According to PBEsol, trigonal Cd3Ga3SbSi2O14 (P321) has a net magnetization of 0.00 μ_B/atom.
According to r²SCAN+rVV10, Bi7RuO8(NO3)8 (Cm) has a heat of formation of -0.73 eV per atom.
According to r2SCAN, a (11-1)-oriented surface of monoclinic Nb9O21(PO4) (C2) has a surface energy per unit area of 0.98 J/m2.
At the HSE06 level, tetragonal Hf2(BO4)(PO4) (I-4) shows a calculated minimum vertical gap between the valence and conduction bands of 5.74 eV and a calculated energy gap including spin-orbit interaction of 5.52 eV.
According to r²SCAN+rVV10, the (310) surface of Zr14NbAg2Hg2Sn (P42/m) has a surface energy per unit area of 2.12 J/m2.
At the r²SCANh level, monoclinic TlY5Al12N18 (Cm) shows a net magnetization of 0.00 μ_B/atom.
According to r2SCAN, hexagonal Hf3Ti3OsBi2 (P-62m) has a maximum atomic magnetic moment μ_max of 0.65 μB, a volume magnetization μ_0M of 0.00 T, a modulus of the electron spin polarization P(E_F) of 0.00 % and an energy change from FM to the most stable non-FM ordering of -12 meV per magnetic atom.
At the r2SCAN level, trigonal NiRu2Al3 (P-3m1) shows a modulus of rigidity (G) of 124 GPa and a Young modulus of 311 GPa.
According to r2SCAN, the (11-20) surface of CuAlHf2N4 (P3m1) has a surface energy per unit area of 2.16 J/m2.
At the r2SCAN level, tetragonal Ir5Si4 (P4/m) shows a cell volume per atom of 13.7 Å³ per atom.
At the r2SCAN level, CsSc3Th2S6 (P-3m1) shows a heat of formation of -1.99 eV per atom.
According to PBEsol, tetragonal Nb4N5 (I4/m) has a K_0 of 295 GPa.
At the r2SCAN level, trigonal Mn2Au2OS3 (P3m1) shows a cell volume per atom of 17.7 Å³ per atom.
According to r2SCAN, tetragonal Sc3Hf4NbN8 (P4/mmm) has a heat of formation of -1.97 eV per atom.
At the PBEsol level, cubic Fe8Co16Sn7B (Fm-3m) shows a maximum atomic magnetic moment μ_max of 2.78 μB, a volume magnetization μ_0M of 1.21 T, a modulus of the electron spin polarization P(E_F) of 50 % and an energy change from FM to the most stable non-FM ordering of 46 meV per magnetic atom.
At the BEEF-vdW, on RPBE's structures level, the (112) surface of Ta2FeNiGe2 (Pmn21) shows a N adsorption energy (BEEF-vdW) of -2.31 eV.
At the r2SCAN level, triclinic Si39BC39As (P1) shows a heat of formation of -0.26 eV per atom.
At the HSE06 level, Bi2(SO4)3 (R-3) shows a calculated minimum vertical gap between the valence and conduction bands of 5.97 eV and a calculated energy gap including spin-orbit interaction of 4.66 eV.
According to a fit to the RPA's screening (on r²SCAN's bands), hexagonal Cs3Bi7O9Te3 (P6_3) has an inverse screening length of 1.11 Å⁻¹.
At the r²SCAN+rVV10 level, hexagonal NbS2 (P-62c) (remark: the magnetic order is undecided) shows a maximum atomic magnetic moment μ_max of 0.46 μB, a volume magnetization μ_0M of 0.16 T, a modulus of the electron spin polarization P(E_F) of 76 % and an energy change from FM to the most stable non-FM ordering of 0.0 meV per magnetic atom.
At the r²SCAN+rVV10 level, orthorhombic Cs2WO3 (Immm) shows a theoretical density of 6.34 g/cm3, a ΔE vs. competing phases of 265 meV/atom, an energy of cohesion of 4.92 eV per atom and a DOS at E_F of 0.10 per eV per atom.
According to r2SCAN, Hf2(O2)(PO4)2 (Cmce) has a theoretical density of 5.62 g/cm3, a ΔE vs. competing phases of 60 meV/atom and an energy of cohesion of 6.26 eV per atom.
According to r2SCAN, hexagonal Zr2Sn (P6_3/mmc) has a modulus of rigidity (G) of 59 GPa and a Young modulus of 151 GPa.
According to vdW-DF-cx, monoclinic ScTe3 (P2_1/m) has a heat of formation of -0.72 eV per atom.
According to HSE06, orthorhombic GeS2 (Fdd2) has a calculated minimum vertical gap between the valence and conduction bands of 3.61 eV.
According to r2SCAN, orthorhombic BaLa2Ni3Sn6 (Cmcm) has a cell volume per atom of 24.4 Å³ per atom.
At the PBEsol level, hexagonal HfVAlC (P6_3mc) shows a K_0 of 160 GPa.
According to r²SCAN+rVV10, orthorhombic PaTaO4F2 (Pnma) has a theoretical density of 6.14 g/cm3 and an energy of cohesion of 7.11 eV per atom.
At the r2SCAN level, cubic Mg4Al6O12Se (I-43m) shows a heat of formation of -3.06 eV per atom.
At the HSE06 level, trigonal K3V5O14 (P31m) shows a calculated minimum vertical gap between the valence and conduction bands of 3.61 eV.
According to r2SCAN, a (102)-oriented surface of tetragonal ordered Mg0.5Hg0.25Cd0.25S (I-42m) has a r2SCAN E_ads(H2, molecular) of -0.14 eV.
At the r2SCAN level, tetragonal Li2HgSiC2 (I-42d) shows a ΔE vs. competing phases of 561 meV/atom.